First-principles data

r2SCAN gives ZnSiAs2 (space group R3m) a 400–700 nm absorption cross section per volume of a sphere in water in the small-particle limit of 4.5 μm²/μm³ and a 700–1350 nm absorption cross section per volume of a sphere in water in the small-particle limit of 2.7 μm²/μm³.
r2SCAN gives BaNiAl4 (space group Pmma) a 400–700 nm absorption cross section per volume of a sphere in water in the small-particle limit of 13 μm²/μm³ and a 700–1350 nm absorption cross section per volume of a sphere in water in the small-particle limit of 5.0 μm²/μm³.
r2SCAN predicts that Ti2Ni4Zn3 (space group C2/m) has a 400–700 nm absorption cross section per volume of a sphere in water in the small-particle limit of 11 μm²/μm³ and a 700–1350 nm absorption cross section per volume of a sphere in water in the small-particle limit of 4.2 μm²/μm³.
r2SCAN gives VW5Ir6 (space group Immm) a 400–700 nm absorption cross section per volume of a sphere in water in the small-particle limit of 8.3 μm²/μm³ and a 700–1350 nm absorption cross section per volume of a sphere in water in the small-particle limit of 4.8 μm²/μm³.
r2SCAN predicts that MoAs4 (space group C2/c) has a 400–700 nm absorption cross section per volume of a sphere in water in the small-particle limit of 6.5 μm²/μm³ and a 700–1350 nm absorption cross section per volume of a sphere in water in the small-particle limit of 2.4 μm²/μm³.
r2SCAN gives La2Y3S4 (space group C2/m) a 400–700 nm absorption cross section per volume of a sphere in water in the small-particle limit of 40 μm²/μm³ and a 700–1350 nm absorption cross section per volume of a sphere in water in the small-particle limit of 7.4 μm²/μm³.
r2SCAN gives TaNbIr2 (space group P4/mmm) a 400–700 nm absorption cross section per volume of a sphere in water in the small-particle limit of 8.0 μm²/μm³ and a 700–1350 nm absorption cross section per volume of a sphere in water in the small-particle limit of 7.6 μm²/μm³.
r2SCAN gives Sc2HfS4 (space group Cmmm) a 400–700 nm absorption cross section per volume of a sphere in water in the small-particle limit of 12 μm²/μm³ and a 700–1350 nm absorption cross section per volume of a sphere in water in the small-particle limit of 26 μm²/μm³.
r2SCAN predicts that YSc2RhIn3Ge2 (space group Amm2) has a 400–700 nm absorption cross section per volume of a sphere in water in the small-particle limit of 9.9 μm²/μm³ and a 700–1350 nm absorption cross section per volume of a sphere in water in the small-particle limit of 3.5 μm²/μm³.
r2SCAN gives LaPt2Ga5 (space group Immm) a 400–700 nm absorption cross section per volume of a sphere in water in the small-particle limit of 14 μm²/μm³ and a 700–1350 nm absorption cross section per volume of a sphere in water in the small-particle limit of 4.8 μm²/μm³.
r2SCAN gives Mg8NiGa2 (space group C2/m) a 400–700 nm absorption cross section per volume of a sphere in water in the small-particle limit of 9.2 μm²/μm³ and a 700–1350 nm absorption cross section per volume of a sphere in water in the small-particle limit of 3.2 μm²/μm³.
r2SCAN predicts that CaCu4Zn (space group F-43m) has a 400–700 nm absorption cross section per volume of a sphere in water in the small-particle limit of 21 μm²/μm³ and a 700–1350 nm absorption cross section per volume of a sphere in water in the small-particle limit of 6.1 μm²/μm³.
r2SCAN gives Zr2CoPTe (space group P63/mmc) a 400–700 nm absorption cross section per volume of a sphere in water in the small-particle limit of 9.3 μm²/μm³ and a 700–1350 nm absorption cross section per volume of a sphere in water in the small-particle limit of 2.9 μm²/μm³.
r2SCAN predicts that Sc3CS2 (space group Immm) has a 400–700 nm absorption cross section per volume of a sphere in water in the small-particle limit of 11 μm²/μm³ and a 700–1350 nm absorption cross section per volume of a sphere in water in the small-particle limit of 17 μm²/μm³.
r2SCAN gives Sr2Cu3AgSn4 (space group P-4m2) a 400–700 nm absorption cross section per volume of a sphere in water in the small-particle limit of 25 μm²/μm³ and a 700–1350 nm absorption cross section per volume of a sphere in water in the small-particle limit of 5.5 μm²/μm³.
r2SCAN predicts that Sr5Ga2 (space group Ibam) has a 400–700 nm absorption cross section per volume of a sphere in water in the small-particle limit of 26 μm²/μm³ and a 700–1350 nm absorption cross section per volume of a sphere in water in the small-particle limit of 5.1 μm²/μm³.
r2SCAN gives BaPd2Zn3 (space group Cmcm) a 400–700 nm absorption cross section per volume of a sphere in water in the small-particle limit of 23 μm²/μm³ and a 700–1350 nm absorption cross section per volume of a sphere in water in the small-particle limit of 5.6 μm²/μm³.
r2SCAN gives DyRhIn (space group P-62m) a 400–700 nm absorption cross section per volume of a sphere in water in the small-particle limit of 16 μm²/μm³ and a 700–1350 nm absorption cross section per volume of a sphere in water in the small-particle limit of 6.3 μm²/μm³.
r2SCAN predicts that CuAu6Sn (space group C2/m) has a 400–700 nm absorption cross section per volume of a sphere in water in the small-particle limit of 23 μm²/μm³ and a 700–1350 nm absorption cross section per volume of a sphere in water in the small-particle limit of 2.5 μm²/μm³.
r2SCAN gives Ca2CuGa (space group P21/m) a 400–700 nm absorption cross section per volume of a sphere in water in the small-particle limit of 39 μm²/μm³ and a 700–1350 nm absorption cross section per volume of a sphere in water in the small-particle limit of 4.8 μm²/μm³.
r2SCAN predicts that PtSi2 (space group Cmce) has a 400–700 nm absorption cross section per volume of a sphere in water in the small-particle limit of 11 μm²/μm³ and a 700–1350 nm absorption cross section per volume of a sphere in water in the small-particle limit of 6.7 μm²/μm³.
r2SCAN gives AuGeSe (space group Pca21) a 400–700 nm absorption cross section per volume of a sphere in water in the small-particle limit of 14 μm²/μm³ and a 700–1350 nm absorption cross section per volume of a sphere in water in the small-particle limit of 5.0 μm²/μm³.
r2SCAN predicts that Ti3TaC4 (space group Cmmm) has a 400–700 nm absorption cross section per volume of a sphere in water in the small-particle limit of 9.1 μm²/μm³ and a 700–1350 nm absorption cross section per volume of a sphere in water in the small-particle limit of 9.4 μm²/μm³.
r2SCAN+U predicts that Ba2MgFeO6 (space group Fm-3m) has a 400–700 nm absorption cross section per volume of a sphere in water in the small-particle limit of 18 μm²/μm³ and a 700–1350 nm absorption cross section per volume of a sphere in water in the small-particle limit of 3.2 μm²/μm³.
r2SCAN predicts that Ti4FeRh5 (space group P4/mmm) has a 400–700 nm absorption cross section per volume of a sphere in water in the small-particle limit of 9.3 μm²/μm³ and a 700–1350 nm absorption cross section per volume of a sphere in water in the small-particle limit of 6.1 μm²/μm³.
r2SCAN gives YNi2GeSi (space group I4mm) a 400–700 nm absorption cross section per volume of a sphere in water in the small-particle limit of 21 μm²/μm³ and a 700–1350 nm absorption cross section per volume of a sphere in water in the small-particle limit of 8.0 μm²/μm³.
r2SCAN predicts that La2Pd4CuZn3 (space group P-4m2) has a 400–700 nm absorption cross section per volume of a sphere in water in the small-particle limit of 21 μm²/μm³ and a 700–1350 nm absorption cross section per volume of a sphere in water in the small-particle limit of 5.3 μm²/μm³.
r2SCAN gives Mg2In6Sn (space group C2/m) a 400–700 nm absorption cross section per volume of a sphere in water in the small-particle limit of 5.2 μm²/μm³ and a 700–1350 nm absorption cross section per volume of a sphere in water in the small-particle limit of 1.3 μm²/μm³.
r2SCAN gives Ca2Pd2P (space group C2/c) a 400–700 nm absorption cross section per volume of a sphere in water in the small-particle limit of 19 μm²/μm³ and a 700–1350 nm absorption cross section per volume of a sphere in water in the small-particle limit of 4.9 μm²/μm³.
r2SCAN gives TiNi9Ga2 (space group P4/mmm) a 400–700 nm absorption cross section per volume of a sphere in water in the small-particle limit of 13 μm²/μm³ and a 700–1350 nm absorption cross section per volume of a sphere in water in the small-particle limit of 2.4 μm²/μm³.
r2SCAN predicts that La5Ru2Sn (space group I4/mcm) has a 400–700 nm absorption cross section per volume of a sphere in water in the small-particle limit of 13 μm²/μm³ and a 700–1350 nm absorption cross section per volume of a sphere in water in the small-particle limit of 4.1 μm²/μm³.
r2SCAN predicts that SrPd3Al5 (space group Cmcm) has a 400–700 nm absorption cross section per volume of a sphere in water in the small-particle limit of 26 μm²/μm³ and a 700–1350 nm absorption cross section per volume of a sphere in water in the small-particle limit of 3.9 μm²/μm³.